First-principles data

HfO$_{2}$/SiO$_{2}$ (both amorphous) between (001)-oriented TiN electrodes with O added at an areal density of 1.7 nm⁻², N atom (bonded to 5 Ti at 2.07 to 2.19 Å and 1 La at 2.85 Å; bonded to the added La; in the electrode's outer plane against the amorphous HfO2) at La on Hf's site (2.9 Å into the amorphous HfO2 from the electrode's outer plane) in a stack by PBEsol ΔSCF on r2SCAN geometries (remark: atoms' shifts narrowly missed their lab check; one small model of the interface; includes a wider rearrangement of the stack) -> core-level N 1s binding energy (from the Fermi level, calibrated to one measured line) 397.02 eV, core-level N 1s binding-energy shift (relative to the mean line inside the electrode without the defect) -0.38 eV, initial-state part of the N 1s shift (relative to the mean line inside the electrode without the defect) -0.28 eV, final-state (screening) part of the N 1s shift (relative to the mean line inside the electrode without the defect) -0.10 eV
Cd-substituted wurtzite ZnO (25% cation-site substitution), (0001) thin film under +2% biaxial strain, one quasirandom Zn$_{36}$Cd$_{12}$O$_{48}$ supercell by r2SCAN+rVV10 (remark: not checked against measurements) -> electromechanical coupling kt² 18.3 %
PdAl (210) (No. 198), outer planes as cut: Pd/Al/Al/Pd at depths of 0.0/0.1/0.2/0.3 Å by rev-vdW-DF2 (remark: not checked against measurements) -> work function 4.5 eV
MoP (33$\bar{6}$2) twin boundary (WC type) by PBEsol + Landauer transport (remark: the same calculation in r2SCAN missed its lab check on pure metals' clean boundaries) -> specific resistance 3.13 fΩ m², mean electron reflection probability 66.8 %, Landauer conductance per area 0.2134 ×10¹⁵ S/m²
As dangling bond (backed by one As, one Ga and one In) with added F near the interface of Al2O3 on As-terminated In0.5Ga0.5As(001), 0.9 Å deep in In$_{0.5}$Ga$_{0.5}$As, interface 1, top As-terminated In$_{0.5}$Ga$_{0.5}$As(001)/Al$_{2}$O$_{3}$ interface by DFT-HSE06 (remark: one site in one model; one charge is only metastable; a lower structure may be missing; the passivant doesn't stay bonded at the defect; the defect moves or rebonds away from this site; this method missed its lab check) -> transition level above valence band of In0.5Ga0.5As (0/-1) -0.14 eV
0°-aligned SnSe$_{2}$-on-GaSe heterobilayer with AbbA-BcA stacking order, stacking notation starts at the bottom, capitals mark anions, common in-plane lattice imposed on the layers by HSE06 on r2SCAN+rVV10 geometries (remark: not checked against measurements) -> valence band maximum relative to the vacuum above (at 0.21 of the way from Γ to K) -6.203 eV, share of the valence band maximum on layer 1 from the bottom 86 %, share of the valence band maximum on layer 2 from the bottom 14 %, conduction band minimum relative to the vacuum above (at M) -5.018 eV, share of the conduction band minimum on layer 1 from the bottom 3 %, share of the conduction band minimum on layer 2 from the bottom 97 %
Al-substituting Si at the [001] symmetric tilt Σ5 (210) grain boundary in CsCl-type NiAl, 1 solute atom per 0.73 nm² by DFT-PBEsol (remark: not checked against measurements) -> Rice-Wang change in the work of separation per solute atom (negative if embrittling) (solute at its most stable site on either fracture surface) -0.15 eV
oxygen interstitial defect in amorphous In-Ga-Zn oxide of metal composition In:Ga:Zn = 2:1:1, site hosting a peroxide anion at net defect charge 0, cation–O distances 2.09 Å (Ga) and 2.29 Å (In) for one atom, 2.18 and 2.19 Å (both In) for the other by DD-PBE0 (remark: a learned potential made the glass; not checked against measurements, and a related check on crystals missed; one site in one model) -> transition level below conduction band (0/-2) 1.18 eV, transition level above valence band (0/-2) 2.02 eV
atomic Co adsorbed on Si-terminated CoSi2(111) precovered with 16.1 Si per nm², surface cell area 1.12 nm² by rev-vdW-DF2 (remark: this method missed its lab check on clean surfaces) -> formation energy (against Co(s)) 0.42 eV, change in adsorption energy from the clean surface (positive if weaker) 0.66 eV
reaction MoO2I2(g) + 3/2 N2H4(g) → Mo(s) + 3/2 N2(g) + 2 H2O(g) + 2 HI(g) by r2SCAN+rVV10//rev-vdW-DF2 (remark: this method missed its lab check, putting depositions too far uphill) -> electronic reaction energy 0.32 eV, reaction free energy with each gas at 1 bar (200 °C) -2.02 eV, reaction free energy with each gas at 1 bar (300 °C) -2.43 eV, reaction free energy with each gas at 1 bar (400 °C) -2.83 eV
amorphous In-Ga-Zn oxide (In:Ga:Zn = 1:1:2), O atom (bonded to 2 In and 2 Zn; 2.83 Å from the defect) at an O vacancy holding one H (charge -1; as H on metal; the missing O was bonded to 1 In, 1 Ga and 2 Zn; nearest metals Zn at 1.9 Å, Zn at 1.9 Å, In at 2.5 Å, Ga at 2.9 Å and In at 3.4 Å) by DFT-r2SCAN (remark: not checked against measurements; a learned potential made the glass; it may ionize in a larger cell; metals trap two of the electrons, and in HSE06 such forms are almost never as stable as charge +1; includes a lasting rearrangement of the glass; without the cell's charged background, about 0.2 eV higher per unit of positive charge; with the core hole its sign may differ) -> initial-state O 1s binding-energy shift (relative to its element's mean in the defect-free film) 0.02 eV, initial-state O 1s binding-energy shift (relative to the same atom without the defect) 0.21 eV
isolated neutral He–Mg atom pair, head-on approach along the lowest potential curve found, at the stated c.m. energy by scalar-relativistic Hartree-Fock (remark: not checked against measurements) -> distance of closest approach (at 1 eV) 1.886 Å, distance of closest approach (at 3 eV) 1.374 Å, distance of closest approach (at 10 eV) 1.027 Å, distance of closest approach (at 30 eV) 0.771 Å, distance of closest approach (at 100 eV) 0.4996 Å, distance of closest approach (at 300 eV) 0.2864 Å
Si(100)-(2×1), with one F on each dimer atom, etch step (*Si)GeF3 + F(g) → *Si• + GeF4(g) (F• breaking the last Ge-Si back bond, from the Ge side; once the site has reacted with 2 F2; Ge in place of the reacting Si atom), 1.18 nm² cell by rev-vdW-DF2//r2SCAN+rVV10 (remark: not checked against measurements; its electronic state is in doubt) -> reaction energy (from the separated reactants to the adsorbed products, before desorption) -3.40 eV, desorption energy of the gaseous product 0.42 eV
wurtzite aluminium nitride (No. 186), diffusion of interstitial manganese, path: the lowest for long-range travel within one plane, charge +2 by DFT-r2SCAN (remark: a rival form or path lies close; the supercell may bias an open shell's anisotropy; not checked against measurements) -> migration barrier at a hydrostatic volume change of -1.5% 1.304 eV, migration barrier at a hydrostatic volume change of +1.5% 1.213 eV, migration barrier at -2% biaxial strain in the (001) plane 1.078 eV, migration barrier at +2% biaxial strain in the (001) plane 1.404 eV, migration barrier at -1% strain under uniaxial stress along [100] in the most favourable orientation 1.242 eV, migration barrier at +1% strain under uniaxial stress along [100] in the most favourable orientation 1.294 eV
dissociative (e,2e) reaction of gas-phase H$_{2}$NO leading to neutral HNO and the H⁺ ion by r2SCAN-D4//ωB97X-D3(BJ) (remark: not checked against measurements) -> thermochemical threshold energy at 0 K 16.56 eV
substrate-free brookite-type TiO$_{2}$ film ((001) orientation, 6 cation layers), indexed with a = 9.2 Å, b = 5.4 Å, c = 5.1 Å, 2 × (O → NH) per 50 Å² on each surface by one-shot HSE06 on r2SCAN+rVV10 orbitals and geometries (remark: not checked against measurements; sensitive to the arrangement of H; one-shot gaps come out too wide in this compound; the k-mesh can miss a band edge) -> electron affinity (mean of both faces) 3.17 eV, computed band gap (counting any surface states) 4.3 eV
tetragonal (P42/nmc) ZrO2 with In on 6.25% of the cation sites and compensating vacancies on 1.56% of the O sites, clamped to the polar phase's (111) plane at -2% biaxial strain, in its own lowest orientation, one quasi-random Zr30In2O63 cell by DFT-PBEsol (remark: not checked against measurements) -> shortest edge of the pseudocubic cell 5.070 Å, middle edge of the pseudocubic cell 5.074 Å, longest edge of the pseudocubic cell 5.192 Å
layered hexagonal (held flat) GaN with Mg on 8.33% of the cation sites and Ti on 8.33% of the cation sites, stress-free, one quasi-random Ga40Mg4Ti4N48 cell by DFT-r2SCAN (remark: not checked against measurements) -> lattice constant a 3.340 Å, lattice constant c 4.639 Å
Cu on W sites at the (211) twin boundary in C11b WSi$_{2}$, 1 solute atom per 0.85 nm² by RPBE (remark: not checked against measurements) -> Rice-Wang change in the work of separation per solute atom (negative if embrittling) (solute at its most stable site on either fracture surface) -1.61 eV
a-InGaZnO (In:Ga:Zn = 4:1:1), Ga atom (bonded to 4 O; to 5 O without the defect; 2.25 Å from the defect) at an O vacancy (charge +2; the missing O was bonded to 3 In and 1 Ga; nearest metals In at 2.2 Å, Ga at 2.2 Å, In at 2.4 Å, In at 2.7 Å and Zn at 3.0 Å) by DFT-r2SCAN (remark: such values missed their lab check; a learned potential made the glass; includes a lasting rearrangement of the glass) -> quadrupole coupling C_Q of ⁷¹Ga 29.2 MHz, field-gradient asymmetry η 0.32
the reaction Ru(C6H6)(chd)* → Ru(cyclo[CCHCHCHCHCH])(chd)* + H* on Ru(0001) precovered with 2.5 CN per nm², 1.59 nm² cell, chd: 1,3-cyclohexadiene by RPBE//rev-vdW-DF2 -> activation barrier from the adsorbed reactant 0.68 eV, reverse activation barrier from the separately adsorbed products 2.55 eV
gas-phase dissociative electron attachment e⁻ + GaMe2(acac) → GaMe(acac) + CH3⁻, acac: acetylacetonato by PBE0-D3(BJ)//ωB97X-D3(BJ) (remark: not checked against measurements) -> thermochemical threshold energy at 0 K 3.34 eV
SiC (carborundum) (No. 186), C recoil, polytype 4H, site: one of the inequivalent positions, coordination: 4 Si, cell: 192 atoms at 0 K, recoil: ≈3° off a bond axis and toward that neighbor, angle to closest bond direction: 3°, angle to c: 68°, impact parameter: 0.1 Å to Si lying 1.9 Å ahead, recoil energy: 42.8 eV, one run by r2SCAN molecular dynamics -> kinetic energy of the struck atom (at 272.76 fs) 0.14 eV
excess fluorine atom in a-TiSi, in one cell, at the highest saddle of the easiest endless path, with nearby atoms Ti 1.97, Si 2.22, Ti 2.33 Å away, without zero-point energy by RPBE on rescaled r2SCAN geometries (remark: not checked against measurements; a saddle's energy may be too low, if the glass itself settled; for H in metallic glasses such barriers are mostly above the measured ones; a learned potential made the glass) -> activation energy of permeation (per atom, from F2 gas) -1.19 eV, activation energy of diffusion 1.49 eV
alpha-quartz GeO2 (P3121), vacancy of O, charge +1, spin 1/2, about C1 symmetry, nucleus: Ge with 4 O at 1.70 to 1.92 Å, part of the defect, 4.39 Å from the atom with the most spin by r2SCAN on HSE06 geometries (remark: this charge is never the stable one) -> quadrupole coupling eQVzz/h of ⁷³Ge -60.9 MHz, net spin on the atom (in its Voronoi cell) 0.002 electrons
the reaction SiHF2* → SiHF* + F* on Si-terminated C54-TiSi2(111) by RPBE//rev-vdW-DF2 -> activation barrier from the adsorbed reactant 0.35 eV
gas-phase metathesis of In(CH$_{3}$)$_{3}$ with SiH$_{3}$N(CH$_{3}$)$_{2}$ to form In(N(CH$_{3}$)$_{2}$)(CH$_{3}$)$_{2}$ and SiH$_{3}$CH$_{3}$ by transition-state theory with Eckart tunneling on ωB97M-V//ωB97X-D3(BJ) (remark: not checked against measurements) -> log10 of the rate constant in cm³ molecule⁻¹ s⁻¹ (100 °C, high-pressure limit) -25.7, log10 of the rate constant in cm³ molecule⁻¹ s⁻¹ (200 °C, high-pressure limit) -23.8, log10 of the rate constant in cm³ molecule⁻¹ s⁻¹ (300 °C, high-pressure limit) -22.5, log10 of the rate constant in cm³ molecule⁻¹ s⁻¹ (400 °C, high-pressure limit) -21.5
Mn_4 on monolayer h-BN, energetically preferred flat adsorption geometry by r2SCAN+rVV10 (remark: the flat form may be barely stable, or a saddle; its magnetic state differs between methods) -> shortest Mn-Mn distance within the cluster 2.66 Å, shortest distance to a surface N atom 3.09 Å, net Bader charge on the cluster 0.15 e, net Hirshfeld spin moment on the cluster 19.6 μB, adhesion energy against the free cluster frozen in this shape (positive if bound) 0.64 eV
the reaction Al(CH3CH(CH2)CH3)3I* + ScI2* → Al(CH3CH(CH2)CH3)2I* + Sc(CH3CH(CH2)CH3)I2* on Al/Sc-terminated Al3Sc(111) by r2SCAN+rVV10//rev-vdW-DF2 (remark: the same calculation in rev-vdW-DF2 missed its lab check; an adsorbate has partly split; the saddle is only one stage's, and another may be higher; the barrier may be too low, as DFT didn't follow the whole path; DFT didn't follow the whole path) -> activation barrier from the separately adsorbed reactants 0.31 eV
isolated Ru atom adsorbed on Ir(111) covered by two pseudomorphic Cu overlayers by transition-state theory on r2SCAN+rVV10 (remark: not checked against measurements; the adatom is metastable, as it's lower once it enters or rearranges the surface; it's partly embedded in the top layer; the added element's arrangement is assumed) -> rate per path of hopping in the easiest direction (25 °C) 2e+08 s⁻¹, rate per path of hopping in the easiest direction (100 °C) 1.5e+09 s⁻¹, rate per path of hopping in the easiest direction (250 °C) 1.5e+10 s⁻¹, rate per path of hopping in the easiest direction (400 °C) 5.5e+10 s⁻¹
rock salt Al0.67Sc0.33N with Y on 4.17% of the cation sites, stress-free, one quasi-random Al30Sc16Y2N48 cell by DFT-r2SCAN (remark: the same calculation in r2SCAN+rVV10 missed its lab check) -> energy relative to the wurtzite phase 177.3 meV per formula unit
Cu (copper) (No. 225), Pt replacing Cu at the coherent twin interface with (111) twin plane by DFT-r2SCAN (remark: this method missed its lab check) -> change in the fault energy per 1% of sites (estimated for a dilute random solution) 0.2 mJ/m²